Simulation summary

Compound; Symmetry; Case; Functional; Remark; Result
La2Pd2Pb; P4/mbm; -; HSEsol; -; electronic density of states near the Fermi level (within about 0.4 eV) 0.472 states/eV per atom
TiMo3S2Se6; P3m1; Cr substituting for Mo (site 2 of 3), 1 in 12; r2SCAN; -; electronic density of states near the Fermi level (within about 0.4 eV) 0.127 states/eV per atom
W2VSnS8; Cm; tungsten-site chromium (site 1 of 2), on 1 of 4 sublattice sites; LDA; -; "electronic density of states near the Fermi level (within about 0.4 eV) 0.473 states/eV per atom; net spin magnetisation per cell 0.006 μB; largest single-site spin moment (m_max) 1.108 μB"
4H hexagonal metallic silver; -; -; mBEEF; -; electronic density of states near the Fermi level (within about 0.4 eV) 0.268 states/eV per atom
Ti5Ta5Si6; Amm2; neutral titanium-on-tantalum antisite (next to 5 Si, 4 Ta and 6 Ti), 32 atoms/cell; PBEsol; -; electronic density of states near the Fermi level (within about 0.4 eV) 0.733 states/eV per atom
2H-niobium(IV) selenide; -; selenium-site bromine, on 1 of 16 sublattice sites; HSE06+D3(BJ); doubtful: the cells may differ in a second way, such as a distortion that only some of them made, so their differences needn't come from the stated change; electronic density of states near the Fermi level (within about 0.4 eV) 0.434 states/eV per atom
Ca2Pt6Si3; P31m; silicon-site indium, on 1 of 9 sublattice sites; HSE12; -; electronic density of states near the Fermi level (within about 0.4 eV) 0.272 states/eV per atom
Sc4Zn3Al; R-3m; neutral scandium-on-zinc antisite (site 1 of 2), 32 atoms/cell; r2SCAN; -; electronic density of states near the Fermi level (within about 0.4 eV) 0.822 states/eV per atom
Ta4Cu3; P6/mmm; -; mBEEF; -; electronic density of states near the Fermi level (within about 0.4 eV) 0.797 states/eV per atom
Y3ZrO; Pm-3m; -; BLYP; -; electronic density of states near the Fermi level (within about 0.4 eV) 1.137 states/eV per atom
enargite-type Cu3SbS4; -; -; vdW-DF2; -; electronic density of states near the Fermi level (within about 0.4 eV) 0.280 states/eV per atom
CrRh6Sn; P4/mmm; -; r2SCAN; -; "electronic density of states near the Fermi level (within about 0.4 eV) 0.866 states/eV per atom; spin polarization ratio near the Fermi energy 20.48 %; largest single-site spin moment (m_max) 2.335 μB"
Cu2PS4; I-42m; -; r2SCAN+D3(BJ)+SOC; -; electronic density of states near the Fermi level (within about 0.4 eV) 0.691 states/eV per atom
IrWO5; Amm2; oxygen-site nitrogen (next to 2 W), x_N = 5%; HSE06; -; electronic density of states near the Fermi level (within about 0.4 eV) 0.191 states/eV per atom
Y2RhPd; I4/mmm; -; BEEF-vdW; -; electronic density of states near the Fermi level (within about 0.4 eV) 0.561 states/eV per atom
Y3Ni8Ag; Cm; -; HSE06; -; electronic density of states near the Fermi level (within about 0.4 eV) 0.519 states/eV per atom